Q: What does RPBE give for GB diffusion of O in the Σ5 (210)[001] symmetric tilt GB of fcc Cu (remark: the same calculation in r2SCAN missed its lab check)?
A: The segregation energy from its most stable site in bulk Cu (negative if bound) is -0.99 eV.